First-principles data

Crystal, Case, Theory, Remark, E_TS − E_IS without zero-point energy [eV]
outward hopping of atomic F at the Ir(111) facet, "the most weakly bound atom of an adsorbed layer of 10.3 F atoms/nm² (6 per cell), with the others left on the surface, from its most stable site 2.15 to 4.3 Å deep to that on the surface", RPBE on rescaled rev-vdW-DF2 geometries, "not checked against measurements; the saddle leads to a state with a displaced host atom; not the effective barrier, as the route passes a lower minimum that would trap the atom", -0.03
outward hopping of atomic N at the Rh(110) facet, "1.6 at./nm² of N, subsurface-to-surface migration between the most stable sites, starting depth up to 2.15 Å", BEEF-vdW on rescaled rev-vdW-DF2 geometries, "not checked against measurements; not the effective barrier, as the route passes a lower minimum that would trap the atom", 0.05